Computed values

r2SCAN+rVV10 gives monoclinic Sr2(C2HO4)2(C2O4)·2H2O in #14 an energy of formation of -1.56 eV per atom.

r2SCAN+rVV10 gives trigonal TmTbGeCl2 in #156 an energy of formation of -1.94 eV per atom.

r2SCAN+rVV10 gives trigonal YBaCsCl6 in #163 an energy of formation of -2.69 eV per atom.

DFT (r2SCAN) gives Y3Rh2B2N3 in I4/mmm an energy of formation of -1.41 eV per atom.

r2SCAN+rVV10 gives KNaPbCl6 in P-31c an energy of formation of -1.51 eV per atom.

DFT (r2SCAN) gives orthorhombic CuScP2 in #42 an energy of formation of -0.87 eV per atom.

r2SCAN+rVV10 predicts that AgSbTeSe in Cm has an energy of formation of -0.10 eV per atom.

r2SCAN+U predicts that monoclinic CoCr3P4O16 in #6 has an energy of formation of -2.31 eV per atom.

r2SCAN+rVV10 gives orthorhombic Pb4RaS5 in #71 an energy of formation of -0.97 eV per atom.

DFT (r2SCAN) gives YMgAgAl in F-43m an energy of formation of -0.31 eV per atom.

DFT (r2SCAN) gives cubic PdRhAs in #216 an energy of formation of -0.41 eV per atom.

r2SCAN+U+rVV10 predicts that orthorhombic MnAgCs2Cl5 in #36 has an energy of formation of -1.69 eV per atom.

DFT (r2SCAN) predicts that monoclinic W2Ba4LiN7 in #13 has an energy of formation of -1.10 eV per atom.

r2SCAN+rVV10 predicts that triclinic C11H9F3N2O3 in #2 has an energy of formation of -0.38 eV per atom.

DFT (r2SCAN) predicts that orthorhombic Rh8Ba3B6 in #69 has an energy of formation of -0.53 eV per atom.

DFT (r2SCAN) gives ScZr2SnC in P4/mmm an energy of formation of -0.71 eV per atom.